We ran r²SCAN with semicore states on an O atom (bonded to 1 In and 2 Ga at 1.87 to 2.17 Å) in amorphous indium gallium oxide with an atomic In:Ga ratio of 2:1 (defect-free, quenched sample 4) (remark: such values missed their lab check; a learned potential made the glass) and found that its C_Q (e²qQ/h) of ¹⁷O is 5.00 MHz.
When an O atom (bonded to 4 In at 2.09 to 2.40 Å) in amorphous In-Ga-Zn oxide (In:Ga:Zn = 3:2:1) (defect-free, quenched sample 7) is calculated with LAK on r²SCAN geometries (remark: such values missed their lab check; a learned potential made the glass), the C_Q (e²qQ/h) of ¹⁷O is -2.15 MHz.
When an O atom (bonded to 2 Ga and 1 Zn; 2.32 Å from the defect) at interstitial H (charge -1; as a hydroxyl; nearest metals Ga at 2.3 Å, Zn at 2.4 Å, Ga at 2.6 Å, Ga at 2.7 Å and Zn at 2.8 Å) in amorphous gallium zinc oxide with an atomic Ga:Zn ratio of 1:2 is calculated with HSE06 on r²SCAN geometries (remark: such values missed their lab check; a learned potential made the glass; it may ionize in a larger cell; metals trap two of the electrons, and in HSE06 such forms are almost never as stable as charge +1), the C_Q (e²qQ/h) of ¹⁷O is 4.35 MHz.
We ran r2SCAN on an O atom (bonded to 3 Ga; 3.24 Å from the defect) at interstitial H (charge -1; as a hydroxyl; nearest metals Ga at 2.6 Å, Ga at 2.6 Å, Ga at 2.8 Å, Ga at 2.8 Å and In at 3.0 Å) in amorphous indium gallium oxide with an atomic In:Ga ratio of 1:5 (remark: such values missed their lab check; a learned potential made the glass; the structure isn't a minimum in HSE06; metals trap two of the electrons, and in HSE06 such forms are almost never as stable as charge +1; includes a lasting rearrangement of the glass; the sign means little, as η is near 1) and found that its C_Q (e²qQ/h) of ¹⁷O is 3.94 MHz and its asymmetry parameter η of the electric field gradient tensor is 0.97.